Computed values

orthorhombic BeHg₂Te₃ in Cmc2₁ by DFT-PBEsol => formation energy -0.2 eV per atom
orthorhombic B₄Fe₂Ta in Immm by WC (remark: doubtful: it includes the strain energy of another functional's geometry) => formation energy -0.5 eV per atom
CuSiP2 in I-42d by optB88-vdW => formation energy -0.1 eV per atom
Pt5Ni3 in I-4m2 by r²SCAN-L (remark: doubtful: it includes the strain energy of another functional's geometry) => formation energy 0.0 eV per atom
ZrGeO4 in Pmmm by DFT-PBEsol => formation energy -2.5 eV per atom
monoclinic Al₂GeS₄ in C2/m by DFT-PBEsol => formation energy -0.8 eV per atom
Zr3S4Te2 in P3m1 by rev-vdW-DF2 => formation energy -1.4 eV per atom
TaW3S7Te in P3m1 by r²SCAN+D3(BJ) => formation energy -0.9 eV per atom